At the PBEsol+DMFT level, a (001) film of Co2PtNi2 (approximately 8 Å in thickness, {110}-oriented in the parent tetragonal frame, palladium in place of the outermost cobalt) shows a largest lasting moment of a d shell in the paramagnet of 1.279 μB, a largest instantaneous moment of a d shell of 1.774 μB and a mass enhancement of the quasiparticles of 2.543.
According to DFT-PBEsol, a (11-20)-oriented surface of Ta4Mo3 (#160) (slab thickness = 4.5 Å) has a work function of 4.60 eV.
According to DFT-PBEsol, Re substituting for Si in SiO2 (P6322) (1 in 12) (remark: doubtful: the cell's symmetry or starting geometry may have kept it from a lower structure) has a substitution energy of 8.30 eV.
According to DFT-r2SCAN, Pb_{Ga} in Ga6Ge5 (#167) (sublattice concentration 1/36) (remark: doubtful) has a substitution energy of 1.13 eV.
At the optB88-vdW level, Ba2Mg3Si4 (P-1) shows a density of states within about 0.4 eV of the Fermi level of 0.239 states/eV per atom.
According to HSEsol, a (10-10)-oriented surface of MgNi2In (#194) (slab thickness = 11.1 Å) has a work function of 4.44 eV.
At the DFT-r2SCAN level, Cd substituting for Mg in CaMgScIn (F-43m) (1 in 8) shows a lattice constant a of 7.389 Å, a mean distance from the doped site to its 8 nearest neighbours of 3.140 Å and a change in volume per atom of -0.317 %.
According to DFT-PBEsol, Li_{Zn} in TiZnIn2 (#123) (sublattice concentration 1/8) has a density of states within about 0.4 eV of the Fermi level of 0.399 states/eV per atom.